First-principles data

Q: What does HSE12s give for the (11-20) face of Pd2NiGe4 (R-3m) (film thickness 7.7 Å)?
A: The average DOS within approximately ±0.2 eV of the Fermi level is 0.310 states/eV per atom.

Task: estimate the rVV10 result for a neutral missing selenium atom (site 4 of 4) in Hf2ZrSnSe8 (P2/m) (24-atom host supercell).
Answer: mean outward relaxation of the nearest neighbours around the defect 0.121 Å and largest displacement magnitude among host-lattice atoms 0.142 Å

Q: What does GGA-PBEsol give for a neutral sulfur self-interstitial in La4Cu4O4SSe3 (P4mm) (supercell size: 32 atoms, reference: pure elements)?
A: The E_form is 1.6 eV.

Task: estimate the PBEsol+DMFT result for the (0001) surface of Co3Ni3Cu (P63/m) (10.0 Å film).
Answer: largest paramagnetic-state d-shell local moment at long times 1.395 μB, largest instantaneous d-shell magnetic moment 1.790 μB and quasiparticle mass renormalization 3.067

Task: estimate the r²SCAN result for the (100) surface of HfNb2IrO8 (Cmmm) (10.2 Å film).
Answer: work function φ 5.4 eV

Q: What does r2SCAN+rVV10 give for a substitutional chromium atom in α-Sn (Fd-3m) (sublattice concentration 1/32) (remark: doubtful)?
A: The spin polarization near the Fermi level is 28.55 % and the total spin moment per cell is 3.086 μB.

Task: estimate the vdW-DF3-opt1 result for the (10-10) surface of Y3PtAu2In3 (P-62m) (6.6 Å film).
Answer: computed band gap 0.0 eV

Task: estimate the BLYP result for Mn substituting for Sc in CaScAuTe3 (P21/m) (1 in 4) (remark: doubtful: the moment doesn't fit the electron count, so bands are partly filled on this k-mesh).
Answer: total spin moment per cell 4.299 μB and maximum local spin moment 4.072 μB